Computed values

RPBE on r2SCAN geometries predicts that one impact of a neutral 25 eV Ar atom on two-dimensional WSe$_{2}$ monolayer (0 K slab, normal-incidence trajectory whose line lies 1.12 Å from Se at the top and 1.16 Å from W 1.7 Å under the top, taken at the projectile's force maximum) (remark: not checked against measurements; one trajectory, not a mean) has a potential energy (relative to the slab at rest and the projectile far away) of 12.65 eV.
DD-r2SCAN gives aluminum substituting for zinc adjacent to a gallium vacancy in indium gallium zinc oxide in No. 10 (cation-ordered structure, total magnetic moment 1 μB for q = +1 and 0 μB for q = 0) (remark: one charge is never the lowest (negative U); from an extrapolated curve; such barriers missed their lab check, and real ones can be far lower) a classical capture barrier from the configuration-coordinate curves (hole capture at charge 0) of 0.12 eV.